DFT results

1. H_i near the a-Y2O3/a-SiO2 interface, within amorphous Y2O3, 3.8 Å off interface 1, attached to 1 O in charge state q = +2, to 3 Y in charge state q = -1: HSE (remark: one site in one model; the glass itself may hold the carrier; includes a wider rearrangement of the stack; a charge may be bound only by the small cell; its depth differs with its charge; this method missed its lab check; includes rebonding) vertical level above valence band of amorphous Y2O3 (charge +2 to +1) 2.86 eV, relaxation energy after the vertical transition (charge +2 to +1) 2.24 eV, mass-weighted displacement ΔQ between the charge states (+2/+1) 20.7 amu^½ Å